Simulation summary

elementary step RuOF₄* → RuF₄* + O* on B-covered Ru(0001) with 23.6 preadsorbed B atoms per nm², 1.02 nm² cell
functional: harmonic transition-state theory on optB88-vdW//rev-vdW-DF2
remark: the same calculation in rev-vdW-DF2 missed its lab check on clean surfaces' barriers; it may split as it lands; the layer has a lower arrangement that the search missed; the surface itself rearranges; the layer rearranges into a higher form than its reference, and a lower one may exist; the search may have missed a lower arrangement of the layer; may be too fast, as any rise to the separated fragments isn't counted; further bonds break past the saddle
log10 of the forward rate constant in s⁻¹ (200 °C): 10.3
log10 of the forward rate constant in s⁻¹ (300 °C): 10.7
log10 of the forward rate constant in s⁻¹ (400 °C): 11.0

cyclo[C(CH3)N(CH3)SiHN(CH3)]* ring-opening to SiHN(C(CH3)(NCH3))(CH3)* over Ni(111)
functional: harmonic transition-state theory on rev-vdW-DF2
remark: this method missed its lab check on barriers; a lower path, on which other bonds change too, may exist
log10 of the forward rate constant in s⁻¹ (200 °C): 10.4
log10 of the forward rate constant in s⁻¹ (300 °C): 10.8
log10 of the forward rate constant in s⁻¹ (400 °C): 11.1
log10 of the backward rate constant in s⁻¹ (300 °C): 7.7

CH3C(O)2CHC(CH2)O + O → CH3C(O)2CHC(CH)O + OH reaction with all species adsorbed on Rh(100)
functional: harmonic transition-state theory on optB88-vdW//rev-vdW-DF2
remark: the same calculation in rev-vdW-DF2 missed its lab check on barriers
log10 of the forward rate constant in s⁻¹ (200 °C, per site at unit coverages): -0.9
log10 of the forward rate constant in s⁻¹ (300 °C, per site at unit coverages): 1.5
log10 of the forward rate constant in s⁻¹ (400 °C, per site at unit coverages): 3.2
log10 of the backward rate constant in s⁻¹ (300 °C, per site at unit coverages): 3.9

H elimination from adsorbed cyclo[CH2CH2CH2CH2CH] to cyclo[CH2CH2CH2CHCH]* and H* on the D0₂₃-ZrAl3(110) surface terminated by Al
functional: harmonic transition-state theory on rev-vdW-DF2
remark: this method missed its lab check on barriers
log10 of the forward rate constant in s⁻¹ (200 °C): 3.8
log10 of the forward rate constant in s⁻¹ (300 °C): 5.4
log10 of the forward rate constant in s⁻¹ (400 °C): 6.5
log10 of the backward rate constant in s⁻¹ (300 °C, per site at unit coverages): 5.0

fragmentation SiBr2N(CH3)2(a) → N(CH3)2(a) + SiBr2(a) on (210)-oriented HfSi with silicon termination (axis convention b < c < a)
functional: harmonic transition-state theory on r²SCAN+rVV10//rev-vdW-DF2
remark: the same calculation in rev-vdW-DF2 missed its lab check on barriers; a bond is so stretched that an adsorbate may be little more than its pieces; the barrier may be far too high, as the path may not begin at the reactant's lowest pose
log10 of the forward rate constant in s⁻¹ (200 °C): 1.2
log10 of the forward rate constant in s⁻¹ (300 °C): 3.3
log10 of the forward rate constant in s⁻¹ (400 °C): 4.8

surface reaction CHCHCHCHC_ads → CHCHCHC_ads + CH_ads over Pt(111)
functional: harmonic transition-state theory on optB88-vdW//rev-vdW-DF2
remark: the same calculation in rev-vdW-DF2 missed its lab check on barriers
log10 of the forward rate constant in s⁻¹ (200 °C): 0.4
log10 of the forward rate constant in s⁻¹ (300 °C): 2.7
log10 of the forward rate constant in s⁻¹ (400 °C): 4.3
log10 of the backward rate constant in s⁻¹ (300 °C, per site at unit coverages): 1.3

Me-amd loss from adsorbed Al(Me-amd)Cl2, giving AlCl2* + Me-amd*, on Al/Ru-terminated RuAl(110), Me-amd: N,N'-dimethylacetamidinate
functional: harmonic transition-state theory on r²SCAN+rVV10//rev-vdW-DF2
remark: the same calculation in rev-vdW-DF2 missed its lab check on barriers; the slab's lower magnetic state isn't used
log10 of the forward rate constant in s⁻¹ (200 °C): 10.9
log10 of the forward rate constant in s⁻¹ (300 °C): 11.0
log10 of the forward rate constant in s⁻¹ (400 °C): 11.1
log10 of the backward rate constant in s⁻¹ (300 °C, per site at unit coverages): 12.4
log10 of the reaction probability per collision from the gas (300 °C): 0.0

reaction Ti(CH3)2Cp2* → Ti(CH2)(CH3)Cp2* + H* on Si-terminated C54-TiSi2(111) precovered with 13.2 H per nm², surface cell area 1.82 nm²
functional: harmonic transition-state theory on r²SCAN+rVV10//rev-vdW-DF2
remark: the same calculation in rev-vdW-DF2 missed its lab check on clean surfaces' barriers; the surface itself rearranges; the layer rearranges into a lower form than its reference; the layer has a lower arrangement that the search missed; the barrier may be too high, as the path starts above the reactants' lowest state; counts from the reactant's rearranged layer; the top may be too high, as its layer is in a higher form than the reactant's; the search may have missed a lower arrangement of the layer; may include a further rebuilding of the surface; only an estimate, as no saddle converged; may be too fast, as any rise to the separated fragments isn't counted
log10 of the forward rate constant in s⁻¹ (200 °C): -8.9
log10 of the forward rate constant in s⁻¹ (300 °C): -5.2
log10 of the forward rate constant in s⁻¹ (400 °C): -2.5

H-abstraction step of adsorbed Mo((CH3)3CN)2(N(CH3)2)2 on Mo(110) at an Al areal density of 14.3 nm⁻², yielding Mo(CH3C(CH2)(CH3)N)((CH3)3CN)(N(CH3)2)2* and H*, surface cell area 1.75 nm²
functional: harmonic transition-state theory on r²SCAN+rVV10//rev-vdW-DF2
remark: the same calculation in rev-vdW-DF2 missed its lab check on clean surfaces' barriers; may be too fast, as any rise to the separated fragments isn't counted
log10 of the forward rate constant in s⁻¹ (200 °C): 1.5
log10 of the forward rate constant in s⁻¹ (300 °C): 3.4
log10 of the forward rate constant in s⁻¹ (400 °C): 4.7
log10 of the reaction probability per collision from the gas (300 °C): 0.0

CHCHCC* fragmentation step giving C2H2* + C2* on a CoSi2(110) slab with an Co/Si mixed termination
functional: harmonic transition-state theory on RPBE//rev-vdW-DF2
log10 of the forward rate constant in s⁻¹ (200 °C): 0.6
log10 of the forward rate constant in s⁻¹ (300 °C): 2.8
log10 of the forward rate constant in s⁻¹ (400 °C): 4.4
log10 of the backward rate constant in s⁻¹ (300 °C, per site at unit coverages): 3.9

reaction Ni(CO)* → Ni* + CO* on Ni-terminated δ-Ni2Si(100) (axes b < a < c) precovered with 5.7 CO per nm², surface cell area 1.05 nm²
functional: harmonic transition-state theory on RPBE//rev-vdW-DF2
remark: the surface itself rearranges; no saddle, and the path may rise further; may be too fast, as any rise to the separated fragments isn't counted
log10 of the forward rate constant in s⁻¹ (200 °C): 2.5
log10 of the forward rate constant in s⁻¹ (300 °C): 4.2
log10 of the forward rate constant in s⁻¹ (400 °C): 5.3

reaction Pt(CH3)3(Cp)* → Pt(CH3)3* + (Cp)* on Si-terminated PtSi(011) (axes b < a < c) precovered with 3.8 N(CH3)2 per nm², surface cell area 1.58 nm²
functional: harmonic transition-state theory on rev-vdW-DF2
remark: this method missed its lab check on clean surfaces' barriers; DFT didn't follow the whole path; may be too fast, as any rise to the separated fragments isn't counted
log10 of the forward rate constant in s⁻¹ (200 °C): -0.3
log10 of the forward rate constant in s⁻¹ (300 °C): 1.9
log10 of the forward rate constant in s⁻¹ (400 °C): 3.4
log10 of the reaction probability per collision from the gas (300 °C, if the layer doesn't block it): -12.2

TaI4–I bond-breaking step TaI5* → TaI4* + I* on Al-terminated Al3Ta(110) with 3.6 CH3CH(CH2)CH3 nm⁻² preadsorbed, surface cell area 1.4 nm²
functional: harmonic transition-state theory on r²SCAN+rVV10//rev-vdW-DF2
remark: the same calculation in rev-vdW-DF2 missed its lab check on clean surfaces' barriers; the layer rearranges into a higher form than its reference, and a lower one may exist; may be too fast, as any rise to the separated fragments isn't counted
log10 of the forward rate constant in s⁻¹ (200 °C): 12.9
log10 of the forward rate constant in s⁻¹ (300 °C): 12.9
log10 of the forward rate constant in s⁻¹ (400 °C): 12.8

the reaction cyclo[CCH(O)CH2CH2CCHCH2CH2]* → cyclo[CCCH2CH2CCH(O)CH2CH2]* + H* on Ir(100)
functional: harmonic transition-state theory on r²SCAN+rVV10//rev-vdW-DF2
remark: the same calculation in rev-vdW-DF2 missed its lab check on barriers
log10 of the forward rate constant in s⁻¹ (200 °C): 12.6
log10 of the forward rate constant in s⁻¹ (300 °C): 12.7
log10 of the forward rate constant in s⁻¹ (400 °C): 12.8
log10 of the backward rate constant in s⁻¹ (300 °C, per site at unit coverages): 6.1

SiCl2I2(ads) → SiCl2I(ads) + I(ads) on NiSi(010) (Ni/Si termination, b < a < c)
functional: harmonic transition-state theory on optB88-vdW//rev-vdW-DF2
remark: the same calculation in rev-vdW-DF2 missed its lab check on barriers
log10 of the forward rate constant in s⁻¹ (200 °C): 11.0
log10 of the forward rate constant in s⁻¹ (300 °C): 11.3
log10 of the forward rate constant in s⁻¹ (400 °C): 11.5
log10 of the backward rate constant in s⁻¹ (300 °C, per site at unit coverages): -1.1
log10 of the reaction probability per collision from the gas (300 °C): 0.0

the reaction SiH2I2* → SiHI2* + H* on Si-terminated NbSi2(10-12)
functional: harmonic transition-state theory on r²SCAN+rVV10//rev-vdW-DF2
remark: the same calculation in rev-vdW-DF2 missed its lab check on barriers; an adsorbate has partly split; the barrier may be far too high, as the top wasn't joined to the reactant; it probably has a faster way to split; no saddle, as the path falls straight to the products; further bonds break past the saddle
log10 of the forward rate constant in s⁻¹ (200 °C): 8.4
log10 of the forward rate constant in s⁻¹ (300 °C): 9.1
log10 of the forward rate constant in s⁻¹ (400 °C): 9.7

dissociation of adsorbed CHCHCH into CHCHC* and H* on Al-terminated NiAl(100)
functional: harmonic transition-state theory on r²SCAN+rVV10//rev-vdW-DF2
remark: the same calculation in rev-vdW-DF2 missed its lab check on barriers
log10 of the forward rate constant in s⁻¹ (200 °C): -8.5
log10 of the forward rate constant in s⁻¹ (300 °C): -4.7
log10 of the forward rate constant in s⁻¹ (400 °C): -2.0
log10 of the backward rate constant in s⁻¹ (300 °C, per site at unit coverages): 3.3

the reaction Al(iPr-amd)(C2H5)2* → Al(C2H5)2* + iPr-amd* on Al/Cu-terminated η2-CuAl(001) (axes b < c < a), iPr-amd: N,N'-diisopropylacetamidinate
functional: harmonic transition-state theory on RPBE//rev-vdW-DF2
remark: the reactant is unbound in this method, so this means little
log10 of the forward rate constant in s⁻¹ (200 °C): 13.0
log10 of the forward rate constant in s⁻¹ (300 °C): 13.1
log10 of the forward rate constant in s⁻¹ (400 °C): 13.1

the reaction AlH3* → AlH2* + H* on Al-terminated Ni2Al3(10-11)
functional: harmonic transition-state theory on rev-vdW-DF2
remark: this method missed its lab check on barriers
log10 of the forward rate constant in s⁻¹ (200 °C): 9.8
log10 of the forward rate constant in s⁻¹ (300 °C): 10.5
log10 of the forward rate constant in s⁻¹ (400 °C): 11.1
log10 of the backward rate constant in s⁻¹ (300 °C, per site at unit coverages): 9.9
log10 of the reaction probability per collision from the gas (300 °C): 0.0

reaction HI* → H* + I* on Si-terminated tetragonal MoSi2(112) precovered with 6.5 I per nm², surface cell area 1.24 nm²
functional: harmonic transition-state theory on rev-vdW-DF2
remark: this method missed its lab check on clean surfaces' barriers; the surface itself rearranges; the layer has a lower arrangement that the search missed
log10 of the forward rate constant in s⁻¹ (200 °C): 9.7
log10 of the forward rate constant in s⁻¹ (300 °C): 10.1
log10 of the forward rate constant in s⁻¹ (400 °C): 10.5

SiH3–Cl bond-breaking step SiH3Cl* → SiH3* + Cl* on Si-terminated NiSi2(111) with 7.8 CO nm⁻² preadsorbed, surface cell area 1.15 nm²
functional: harmonic transition-state theory on rev-vdW-DF2
remark: this method missed its lab check on clean surfaces' barriers; the surface itself rearranges; the layer rearranges into a lower form than its reference; an adsorbed state may be short-lived; the layer has a lower arrangement that the search missed; counts from the reactant's rearranged layer; the top may be too high, as its layer is in a higher form than the reactant's; the layer is metastable
log10 of the forward rate constant in s⁻¹ (200 °C): -0.4
log10 of the forward rate constant in s⁻¹ (300 °C): 1.7
log10 of the forward rate constant in s⁻¹ (400 °C): 3.2

the reaction CO* → C* + O* on Al-terminated γ-TiAl(110) precovered with 17.5 Al per nm², 1.37 nm² cell
functional: harmonic transition-state theory on RPBE//rev-vdW-DF2
log10 of the forward rate constant in s⁻¹ (200 °C): 11.8
log10 of the forward rate constant in s⁻¹ (300 °C): 12.0
log10 of the forward rate constant in s⁻¹ (400 °C): 12.2
log10 of the backward rate constant in s⁻¹ (300 °C, per site at unit coverages): -2.9
log10 of the reaction probability per collision from the gas (300 °C): -5.8

the reaction SiHCl3* → SiHCl2* + Cl* on Ru/Si-terminated CsCl-type RuSi(110) precovered with 3.1 PF3 per nm², 0.97 nm² cell
functional: harmonic transition-state theory on rev-vdW-DF2
remark: this method missed its lab check on clean surfaces' barriers; the path may rise further; only an estimate, as no saddle converged
log10 of the forward rate constant in s⁻¹ (200 °C): 6.9
log10 of the forward rate constant in s⁻¹ (300 °C): 7.7
log10 of the forward rate constant in s⁻¹ (400 °C): 8.2
log10 of the backward rate constant in s⁻¹ (300 °C, per site at unit coverages): 2.5
log10 of the reaction probability per collision from the gas (300 °C, if the layer doesn't block it): -4.8

the reaction Hf(NH2)Cp2* + H* → Hf(NH2)(Cp)* + CpH* on Hf/N-terminated HfN(100)
functional: harmonic transition-state theory on rev-vdW-DF2
remark: this method missed its lab check on barriers; the saddle is only one stage's, and another may be higher; a lower path, on which other bonds change too, may exist; the barrier may be far too high, as the path may not begin at the reactant's lowest pose; DFT didn't follow the whole path
log10 of the forward rate constant in s⁻¹ (200 °C, per site at unit coverages): -10.1
log10 of the forward rate constant in s⁻¹ (300 °C, per site at unit coverages): -6.2
log10 of the forward rate constant in s⁻¹ (400 °C, per site at unit coverages): -3.5
log10 of the backward rate constant in s⁻¹ (300 °C, per site at unit coverages): -2.8

the reaction SiCl2F* → SiClF* + Cl* on Si/Ti-terminated Ti5Si3(0001)
functional: harmonic transition-state theory on optB88-vdW//rev-vdW-DF2
remark: the same calculation in rev-vdW-DF2 missed its lab check on barriers; the program warned about an electronic state
log10 of the forward rate constant in s⁻¹ (200 °C): 4.1
log10 of the forward rate constant in s⁻¹ (300 °C): 5.6
log10 of the forward rate constant in s⁻¹ (400 °C): 6.7
log10 of the backward rate constant in s⁻¹ (300 °C, per site at unit coverages): -6.0

scission of Si2H6* into SiH3SiH2* and H* on Si-terminated MnP-type RhSi(011) (cell axes ordered b < a < c)
functional: harmonic transition-state theory on RPBE//rev-vdW-DF2
remark: further bonds break past the saddle
log10 of the forward rate constant in s⁻¹ (200 °C): 12.8
log10 of the forward rate constant in s⁻¹ (300 °C): 12.8
log10 of the forward rate constant in s⁻¹ (400 °C): 12.9
log10 of the reaction probability per collision from the gas (300 °C): -5.2

reaction Ta((CH3)3CN)(N(CH3)2)N* → Ta((CH3)3CN)N* + N(CH3)2* on N-terminated ε-TaN(10-11)
functional: harmonic transition-state theory on optB88-vdW//rev-vdW-DF2
remark: the same calculation in rev-vdW-DF2 missed its lab check on barriers
log10 of the forward rate constant in s⁻¹ (200 °C): 2.9
log10 of the forward rate constant in s⁻¹ (300 °C): 4.6
log10 of the forward rate constant in s⁻¹ (400 °C): 5.8
log10 of the backward rate constant in s⁻¹ (300 °C, per site at unit coverages): 5.4

reaction Cu(hfac)(vtms)* → Cu(vtms)* + hfac* on Al-terminated θ-CuAl2(001) precovered with 1.6 hfac per nm², 1.83 nm² cell, hfac: hexafluoroacetylacetonate, vtms: vinyltrimethylsilane, SiC5H12
functional: harmonic transition-state theory on RPBE//rev-vdW-DF2
remark: the surface itself rearranges; the layer rearranges into a higher form than its reference, and a lower one may exist; may be too fast, as any rise to the separated fragments isn't counted; the reactant is unbound in this method, so this means little
log10 of the forward rate constant in s⁻¹ (200 °C): 3.3
log10 of the forward rate constant in s⁻¹ (300 °C): 5.0
log10 of the forward rate constant in s⁻¹ (400 °C): 6.3

dissociation of adsorbed CH2 into adsorbed CH and adsorbed H on the Si-terminated (011) surface of IrSi (b < a < c setting) precovered with 7.6 Si per nm², surface cell area 1.57 nm²
functional: harmonic transition-state theory on RPBE//rev-vdW-DF2
log10 of the forward rate constant in s⁻¹ (200 °C): -1.0
log10 of the forward rate constant in s⁻¹ (300 °C): 1.5
log10 of the forward rate constant in s⁻¹ (400 °C): 3.2
log10 of the backward rate constant in s⁻¹ (300 °C, per site at unit coverages): -2.2

SiH2Cl–H bond-breaking step SiH3Cl* → SiH2Cl* + H* on Si-terminated TaSi2(10-12) with 7.9 CH3O nm⁻² preadsorbed, surface cell area 1.53 nm²
functional: harmonic transition-state theory on RPBE//rev-vdW-DF2
remark: the surface itself rearranges; an adsorbed state may be short-lived; it may split as it lands; the layer has a lower arrangement that the search missed; the saddle has no imaginary mode on a rigid slab; the search may have missed a lower arrangement of the layer; may include a further rebuilding of the surface; the saddle is mainly another motion than the bond's breaking; the reactant is unbound in this method, so this means little
log10 of the forward rate constant in s⁻¹ (200 °C): 11.1
log10 of the forward rate constant in s⁻¹ (300 °C): 11.4
log10 of the forward rate constant in s⁻¹ (400 °C): 11.6

dissociation of adsorbed MoCl2 into MoCl* and Cl* on Si-terminated Mo5Si3(110)
functional: harmonic transition-state theory on r²SCAN+rVV10//rev-vdW-DF2
remark: the same calculation in rev-vdW-DF2 missed its lab check on barriers; the barrier may be too low, as DFT didn't follow the whole path
log10 of the forward rate constant in s⁻¹ (200 °C): -1.1
log10 of the forward rate constant in s⁻¹ (300 °C): 1.5
log10 of the forward rate constant in s⁻¹ (400 °C): 3.3
log10 of the backward rate constant in s⁻¹ (300 °C, per site at unit coverages): 3.3

the reaction SiH4* → SiH3* + H* on Si-terminated Mo3Si(110) precovered with 8.9 Si per nm², 1.35 nm² cell
functional: harmonic transition-state theory on r²SCAN+rVV10//rev-vdW-DF2
remark: the same calculation in rev-vdW-DF2 missed its lab check on clean surfaces' barriers
log10 of the forward rate constant in s⁻¹ (200 °C): 7.3
log10 of the forward rate constant in s⁻¹ (300 °C): 8.0
log10 of the forward rate constant in s⁻¹ (400 °C): 8.4
log10 of the backward rate constant in s⁻¹ (300 °C, per site at unit coverages): -0.9
log10 of the reaction probability per collision from the gas (300 °C): -3.5